First-principles data

Compound	System	Method	Remark	Result
a free-standing (001) film of 8 cation layers cut from antipolar orthorhombic (Pbca) Hf0.5Zr0.5O2	indexed on a 10.0 × 5.2 × 5.1 Å cell, Hf and Zr in alternate planes, bare	r²SCAN+rVV10	not checked against measurements	mean cation–O bond length for 2-coordinate O at the surface 2.00 Å; average Bader charge of 2-fold coordinated surface O -1.26 e; mean cation–O bond length for 3-coordinate O at the surface 2.13 Å; average Bader charge of 3-fold coordinated surface O -1.32 e; mean cation–O bond length for 4-coordinate O at the surface 2.24 Å; average Bader charge of 4-fold coordinated surface O -1.36 e
free-standing (112) slab of tetragonal (P42/nmc) ZrO2 with 8 cation layers	indexing cell: 3.6 × 3.6 × 5.2 Å, in-plane lattice: relaxed, reference area: as cut, surfaces: bare	r²SCAN+rVV10	not checked against measurements; the film left that phase as it relaxed, and what it became depends on the search	mean cation–O bond length for 2-coordinate O at the surface 2.02 Å; average Bader charge of 2-fold coordinated surface O -1.24 e; mean cation–O bond length for 3-coordinate O at the surface 2.13 Å; average Bader charge of 3-fold coordinated surface O -1.31 e
vacuum-separated HfO2 (101) slab containing 4 cation planes and constructed from the non-centrosymmetric orthorhombic structure (space group Pca2_1)	polar axis: c, adsorbates: none	r²SCAN+rVV10	not checked against measurements	⟨dM–O⟩ for μ_2-O at the positive polar surface 1.99 Å; average Bader charge of O_2c on the P+ surface -1.26 e; ⟨dM–O⟩ for μ_3-O at the positive polar surface 2.13 Å; average Bader charge of O_3c on the P+ surface -1.32 e